Simulation summary

## Ge₂PtSc₂ (space group C2/m, no. 12)
r2SCAN results
mean Bader charge (Sc): 1.57 e
mean Bader charge (Pt): -1.61 e
mean Bader charge (Ge): -0.77 e

## BaCa2Au4 (space group Immm)
r2SCAN results
elastic constant (C11): 62.0 GPa
elastic constant (C12): 40.5 GPa
elastic constant (C13): 32.1 GPa
elastic constant (C22): 82.2 GPa
elastic constant (C23): 51.3 GPa
elastic constant (C33): 92.3 GPa

## FrGdMo₂O₈ (space group P3̄m1, no. 164)
r2SCAN+U results
site moments (Gd): 6.85 μB

## S₈Sb₃Ta (space group R3̄m, no. 166)
r2SCAN+rVV10 results
states at Fermi level with spin-orbit coupling: 0.37 per eV per atom

## AlGa₂Sn (space group R3̄m, no. 166)
r2SCAN results
width of hyperbolic range: 0.00 eV
mean interband ε2 from 800 to 2500 nm: 77

## Te₈V₉ (space group P1, no. 1)
r2SCAN shifted to the HSE06 gap results
refractive index at 589 nm (nearly perpendicular to the ac plane): 3.95
refractive index at 589 nm (nearly perpendicular to the bc plane): 3.97
refractive index at 589 nm (at 7° from c): 4.32

## CsKO₃Si (space group P1̄, no. 2)
r2SCAN results
electron density of states mass: 0.44 m_e
effective density of conduction states at 300 K: 7.2e+18 per cm³
distance to the next conduction band: 1.54 eV
hole mass: 8.9 m_e
hole density of states mass: 9.9 m_e
effective density of valence states at 300 K: 7.8e+20 per cm³

## Na7BiO6 (space group C2/m)
r2SCAN results
r2SCAN gap without the coupling: 1.75 eV

## Y5Rh2Sb (space group I4/mcm)
r2SCAN results
permittivity at 633 nm (ε1): 1.3
permittivity at 633 nm (ε2): 16

## C8H16CoO12 (space group P-1)
r2SCAN+U+rVV10 results
distance to the next valence band of its spin: 0.33 eV

## Zr2Co3 (space group Immm)
r2SCAN results
formation energy: -0.18 eV per atom

## RhSiV (space group Pnma, no. 62)
r2SCAN results
states at the Fermi level per eV per atom of its element (V 3d): 1.39
states at the Fermi level per eV per atom of its element (Rh 4d): 0.43
states at the Fermi level per eV per atom of its element (Si 3p): 0.20

## KPuBr5 (space group C2/c)
r2SCAN+U results
energy above hull: 58 meV/atom
density: 4.10 g/cm³

## AuLi₂Sb (space group F4̄3m, no. 216)
HSE06 results
computed band gap: 0.00 eV

## NRhZr₆ (space group P1̄, no. 2)
r2SCAN results
colour CIELAB (L*): 79
colour CIELAB (a*): 0.00
colour CIELAB (b*): 2
colour CIELAB (C*): 2

## Cu₅Ga₅Y₂ (space group Pmmm, no. 47)
r2SCAN results
unscreened plasma energy of free electrons: 4.75 eV
least unscreened plasma energy over polarisations: 4.50 eV
lowest plasmon: 14.43 eV
plasmonic quality −ε1/ε2 at 633 nm: 0.20
sunlight absorbed by an opaque piece: 40 %
daylight through a 10 nm film: 25 %